| compound | system | theory | remark | result |
|---|---|---|---|---|
| Si(OH)3–CH3 + HF (aqueous Si–C cleavage, low-k organosilicate cluster model) | 2 added explicit waters, c(etchant) = 1 mol/L, associative path instead of the lowest path located | r2SCAN-D4/SMD//B3LYP-D4 | this method missed its lab check | largest free energy barrier at 25 °C measured from the reactants or any preceding minimum 152.8 kJ/mol |
| water-induced Si–H scission in the Si model cluster Si(SiH3)3-H under aqueous conditions | direct mechanism in pure water, no adduct, 2 extra explicit H2O | ωB97M-V/C-PCM//B3LYP-D4 | this method missed its lab check | largest free energy barrier at 25 °C measured from the reactants or any preceding minimum 164.1 kJ/mol; per-bond log10 TST rate (rate in s⁻¹) in water alone at T = 25 °C -16.0 |